Calculated properties

## the aqueous cleavage of the Si-Si bond of SiHF2-SiH3 (a cluster model of silicon) by acid hydrolysis with H3O⁺, 3 further explicit waters, etchant at 1 mol/L, an alternative to the lowest path found, direct path with no adduct
PBE0-D3(BJ)/SMD//B3LYP-D4 results
remark: this method missed its lab check; probably too high, as the hydronium must stay beside the bond
largest free energy barrier at 25 °C measured from the reactants or any preceding minimum: 151.9 kJ mol⁻¹

## Zr-O scission by HOAc (aqueous, ZrO₂ modeled as the cluster Zr(OH)₃-OZr(OH)₃), 3 additional explicit waters, etchant concentration 1 mol L⁻¹, via initial coordination of the entering ligand to the metal, not the lowest route located
PBE0-D3(BJ)/SMD//B3LYP-D4 results
remark: this method missed its lab check; the metal has fewer neighbors than in many solids, so may react far more easily than its film; the metal may hold too few waters; ωB97M-V's barriers on metals are below measured ones; forms with a further bridge, which can be much lower, were left out
largest free energy barrier at 25 °C measured from the reactants or any preceding minimum: 42.5 kJ mol⁻¹

## breaking of the Si-Sn bond in a cluster model of SiGeSn, SiH₂(OH)-SnH₃, on reaction with F⁻ in the aqueous phase, 3 additional explicit H₂O, etchant at 1 mol L⁻¹, associative reaction path
PBE0-D3(BJ)/SMD//B3LYP-D4 results
remark: this method missed its lab check; rough, as its top isn't a saddle
largest free energy barrier at 25 °C measured from the reactants or any preceding minimum: 40.1 kJ mol⁻¹
log10 of the Eyring rate constant per bond (s⁻¹) at 25 °C and 1 M etchant: 5.8

## breaking of the Si-O bond in a cluster model of SiO₂, SiF₃-OSiH₃, on reaction with F⁻ in the aqueous phase, 3 additional explicit H₂O, etchant at 1 mol L⁻¹, associative reaction path
LC-ωPBE-D3(BJ)/SMD//B3LYP-D4 results
remark: this method missed its lab check
largest free energy barrier at 25 °C measured from the reactants or any preceding minimum: 34.5 kJ mol⁻¹
log10 of the Eyring rate constant per bond (s⁻¹) at 25 °C and 1 M etchant: 6.8

## aqueous OH⁻ attack on the Si-H bond of Si(SiH₃)(OH)₂-H, a cluster model of silicon, in the presence of N(CH₃)₄⁺, associative mechanism, 3 additional explicit waters, preformed etchant complex at 1 mol/L
r2SCAN-D4/SMD//B3LYP-D4 results
remark: this method missed its lab check
largest free energy barrier at 25 °C measured from the reactants or any preceding minimum: 44.7 kJ mol⁻¹
per-bond log10 TST rate (rate in s⁻¹) for 1 M preassociated etchant at T = 25 °C: 5.0

## aqueous-phase Si–Cl scission of SiH₃-Cl by HF, 3 additional explicit H₂O, etchant at 1 mol L⁻¹, associative reaction path
LC-ωPBE-D3(BJ)/SMD//B3LYP-D4 results
remark: this method missed its lab check
largest free energy barrier at 25 °C measured from the reactants or any preceding minimum: 28.1 kJ mol⁻¹
log10 of the Eyring rate constant per bond (s⁻¹) at 25 °C and 1 M etchant: 7.9

## Zr–O bond cleavage in the zirconium silicate cluster model Zr(OSiH₃)₂(OH)–OSiH₃ by HF with H₃O⁺ in aqueous solution, 3 extra explicit H2O, [etchant] = 1 M (pre-associated), not the lowest path found, metal first coordinates the incoming group
ωB97M-V/C-PCM//B3LYP-D4 results
remark: this method missed its lab check; the metal has fewer neighbors than in many solids, so may react far more easily than its film; the metal may hold too few waters; ωB97M-V's barriers on metals are below measured ones; forms with a further bridge, which can be much lower, were left out
largest free energy barrier at 25 °C measured from the reactants or any preceding minimum: 24.2 kJ mol⁻¹

## Si nitride Si-N scission by HF (Si(NH₂)₂(OH)-NHSiH₃ cluster, aqueous phase), 2 additional explicit H₂O, etchant at 1 mol L⁻¹, associative reaction path
PBE0-D3(BJ)/SMD//B3LYP-D4 results
remark: this method missed its lab check; probably overstates the barrier, as another protonated group would leave first; a deeper minimum may come first, from which it would be higher; ωB97M-V's Si-N barriers are far below those from measured etch rates
largest free energy barrier at 25 °C measured from the reactants or any preceding minimum: 44.8 kJ mol⁻¹
log10 of the Eyring rate constant per bond (s⁻¹) at 25 °C and 1 M etchant: 4.9

## Si(GeH₃)₂(SiH₃)-H + H₂O₂ reaction (aqueous Si-H oxidation, cluster model of SiGe), +3 explicit H2O, 1 M etchant, 1-step oxidation, alternative to the lowest route found
ωB97M-V/C-PCM//B3LYP-D4 results
remark: this method missed its lab check
largest free energy barrier at 25 °C measured from the reactants or any preceding minimum: 153.8 kJ mol⁻¹

## aqueous-phase scission of the silicon–oxygen bond in Si(OH)₂F-OSi(OH)₃ (a molecular model for SiO₂) by HF, no further explicit solvent waters, etchant at 1 M, associative pathway
ωB97M-V/C-PCM//B3LYP-D4 results
remark: this method missed its lab check
largest free energy barrier at 25 °C measured from the reactants or any preceding minimum: 99.2 kJ mol⁻¹
log10 of the Eyring rate constant per bond (s⁻¹) at 25 °C and 1 M etchant: -4.6

## the aqueous oxidation of the Si-Si bond of SiH(OSiH3)(SiH3)-SiH3 (a cluster model of silicon's native oxide) by ClO⁻, 3 further explicit waters, etchant at 1 mol/L, an alternative to the lowest path found, multistep oxidation
PBE0-D3(BJ)/SMD//B3LYP-D4 results
remark: this method missed its lab check; only the oxidant's O transfer was searched, and its Cl transfer may be much faster
largest free energy barrier at 25 °C measured from the reactants or any preceding minimum: 45.5 kJ mol⁻¹

## Ge–Si bond cleavage in GeH(SiH₃)₂-SiH₃ (a cluster model of SiGe) by HF together with H₃O⁺ in aqueous solution, 3 additional explicit waters, 1 M preassociated etchant, dissociative mechanism
ωB97M-V/C-PCM//B3LYP-D4 results
remark: this method missed its lab check; ωB97M-V's barriers for Ge and SiGe are far above those from measured etch rates
largest free energy barrier at 25 °C measured from the reactants or any preceding minimum: 191.9 kJ mol⁻¹
per-bond log10 TST rate (rate in s⁻¹) for 1 M preassociated etchant at T = 25 °C: -20.8

## Si nitride Si-N scission by HF (Si(NH₂)₃-NH₂ cluster, aqueous phase), 6 additional explicit H₂O, etchant at 1 mol L⁻¹, associative reaction path
LC-ωPBE-D3(BJ)/SMD//B3LYP-D4 results
remark: this method missed its lab check; ωB97M-V's Si-N barriers are far below those from measured etch rates
largest free energy barrier at 25 °C measured from the reactants or any preceding minimum: 26.7 kJ mol⁻¹
log10 of the Eyring rate constant per bond (s⁻¹) at 25 °C and 1 M etchant: 8.1

## the aqueous cleavage of the Nb-N bond of NbO(OH)2-NHNbO(OH)2 (a cluster model of the oxidised surface of a nitride of Nb) by F⁻, 3 further explicit waters, etchant at 1 mol/L, a path on which the metal first binds the new group
PBE0-D3(BJ)/SMD//B3LYP-D4 results
remark: this method missed its lab check; the metal has fewer neighbors than in many solids, so may react far more easily than its film; the metal may hold too few waters; ωB97M-V's barriers on metals are below measured ones; forms with a further bridge, which can be much lower, were left out
largest free energy barrier at 25 °C measured from the reactants or any preceding minimum: 28.6 kJ mol⁻¹
log10 of the Eyring rate constant per bond (s⁻¹) at 25 °C and 1 M etchant: 7.8

## Si–H oxidation in Si(SiH₃)₃–H (Si cluster model) by H₂O₂(aq), explicit solvation by 3 extra H2O, etchant conc. 1 M, nonconcerted oxidation, alternate mechanism to the lowest found
DLPNO-CCSD(T)/CBS//B3LYP-D4 plus ωB97M-V/SMD solvation results
remark: this method missed its lab check
largest free energy barrier at 25 °C measured from the reactants or any preceding minimum: 156.3 kJ mol⁻¹

## acid hydrolysis of the Si–N bond in the silicon nitride cluster model Si(OH)₃-NHSiH₃ by H₃O⁺ in aqueous solution, 6 additional explicit H₂O, etchant at 1 mol L⁻¹, associative reaction path
ωB97M-V/SMD//B3LYP-D4 results
remark: this method missed its lab check; ωB97M-V's Si-N barriers are far below those from measured etch rates
largest free energy barrier at 25 °C measured from the reactants or any preceding minimum: 34.4 kJ mol⁻¹
log10 of the Eyring rate constant per bond (s⁻¹) at 25 °C and 1 M etchant: 6.8
log_10 of the per-bond second-order Eyring rate constant (M⁻¹ s⁻¹) at 25 °C in the dilute limit: 6.8